Simulation summary

aluminum (Al) (space group Fm3̄m), F-O pair (F off-centre on a vacant Al site and interstitial O), 108-atom host supercell
functional: r²SCAN
F-O distance (in the most stable configuration found): 2.33 Å

copper (Cu) (space group Fm3̄m), F-O pair (F on Cu's site and interstitial O), 108-atom host supercell
functional: r²SCAN
F-O distance (in the most stable configuration found): 2.48 Å